- clean Si-Co-Si trilayer-terminated CoSi2(111), surface Co atom (bonded to 7 Si, and to As of the adsorbate; 0.4 Å below the adsorbate-free surface's top heavy atom) beside intact adsorbed AsH3, coverage 0.91 × 10¹⁴ cm⁻²: r²SCAN ΔSCF on r²SCAN+rVV10 geometries (remark: its lab check passed, but had no case like this; its calibration, in a metal, may not carry over) Co 2p3/2 core-electron binding energy (CEBE) from EF on a scale anchored to one measured line 778.47 eV
- bare Co(0001) slab, surface Co atom (bonded to H and 9 Co; level with the adsorbate-free surface's top heavy atom; one of 2 alike) beside reacted PhSH (split into C6H5S (on Co) and H (on Co)), coverage 1.19 × 10¹⁴ cm⁻²: PBEsol ΔSCF on r²SCAN+rVV10 geometries (remark: its lab check passed, but had no case like this; its calibration, in a metal, may not carry over; other products may be lower; about the mean of a spin-split line) Co 2p3/2 core-electron binding energy (CEBE) from EF on a scale anchored to one measured line 778.23 eV